Within r2SCAN+rVV10, NaSbSe$_{2}$ (No. 227) is found to have a calculated least direct gap of 1.40 eV. In the lab, NaSbSe2 (Fm-3m) shows a band gap of 1.3 eV (298 K, approximate).